crystal  symmetry  system  functional  remark  result  experiment
delafossite YCuO2  R-3m  Hg substituting for Cu, 1 in 7  MN15  doubtful  theoretical largest energy gap near the Fermi level 2.884 eV  undoped YCuO2 (phase not stated): optical gap = 3.5 eV
Sr2Au2Sb  C2/m  neutral Au_{i}, 30-site supercell  PBEsol  doubtful: it relaxed to a cell whose proportions differ from the given one's by over 8%  electronic density of states near the Fermi level (within about 0.4 eV) 0.407 states/eV per atom  -
PbZnSeTe  P3m1  -  PET-OMat-S+D3(BJ) (machine-learned potential)  -  Voigt–Reuss–Hill shear modulus 11.63 GPa; Young's modulus (Voigt–Reuss–Hill average) 30.57 GPa; C11 64.64 GPa; C12 28.39 GPa; C13 14.63 GPa; C33 28.87 GPa  -
InBi (indium bismuthide)  I4/m  -  PBEsol  -  electronic density of states near the Fermi level (within about 0.2 eV) 0.529 states/eV per atom  -